DFT results

DFT (PBEsol) predicts that Os3Pd4 (space group No. 12) (lattice parameters set to Fe3Pd4 values) has a Debye temperature from elastic wave velocities of 437.3 K. HSE06 hybrid DFT predicts that SrCoSb (space group No. 194) (lattice parameters set to SrPdSb values) (remark: doubtful) has an elastic constant C44 of 22.61 GPa, a VRH Poisson's ratio of 0.272, a longitudinal wave velocity of the polycrystalline aggregate of 3.885 km/s, an isotropic aggregate VS of 2.173 km/s and a Debye temperature from elastic wave velocities of 238.5 K. DFT (PBEsol) predicts that FeNiSe4 (space group No. 14) has an a-axis lattice constant of 5.756 Å, a b of 5.782 Å, a cell length c of 5.764 Å, a mass density of 7.451 g/cm³, an average nearest-neighbour interatomic distance of 2.354 Å and an interaxial angle β in the conventional cell of 90.42 °. HSE06 hybrid DFT predicts that YMn3In9 (space group No. 12) has an electronic density of states near the Fermi level (within about 0.4 eV) of 0.392 states/eV per atom, an electron spin polarization in an energy window around EF of -21.49 % and a largest local spin magnetic moment μ_spin of 4.074 μB. LAK gives CrFe2AuN (space group No. 123) (remark: doubtful) an atomic volume of 13.1 Å³/atom. GW (G0W0 from HSE06) predicts that W3MoO12 (space group No. 107) (P = 9 GPa) has a theoretical energy band gap of 1.47 eV. DFT (PBEsol) predicts that V3Ga (space group P63/mmc) (on the lattice of V3Sn) has a total magnetic moment per atom of 0.26 Bohr magnetons per atom. DFT (PBEsol) gives GaAl3N2P2 (space group No. 156) (-0.75% biaxial strain parallel to (11-20)) an atomic volume of 15.1 Å³/atom. PET-OMat-S (machine-learned potential) predicts that IrAl8 (space group I4/mmm) (at 20 GPa) has an atomic volume of 13.6 Å³/atom. r2SCAN meta-GGA gives TaO2 (space group No. 88) a direction-averaged hole mass mh (harmonic mean) of 2.562 mₑ. rVV10 predicts that C6H4F4Cl2N2 (space group No. 2) has a theoretical energy band gap of 2.94 eV. DFT (PBEsol) gives FeTi2S4 (space group No. 227) (remark: not the ground state; doubtful) an average nearest-neighbour interatomic distance of 2.264 Å. r2SCAN meta-GGA gives Y2CoNi4Si3 (space group No. 115) a reflectance R at λ = 589 nm of 55.77 %, a real part of the complex refractive index at 589 nm of 2.571, an Im(ñ) at 589 nm of 3.240, a real part of the complex refractive index at 193 nm of 1.808 and an Im(ñ) at 193 nm of 1.775. PET-OMAD-S (machine-learned potential) gives Co6SiGe3 (space group No. 8) (uniaxial [001] strain of -3.6%, laterally clamped) a strain energy per atom of 17.01 meV atom⁻¹ and a uniaxial stress σ (positive in tension) of -13.07 GPa. r2SCAN meta-GGA gives TaV2C2 (space group No. 166) an atomic volume of 11.1 Å³/atom. r2SCAN meta-GGA predicts that HfNbSi4C6 (space group No. 8) has an E_form of -0.10 eV per atom.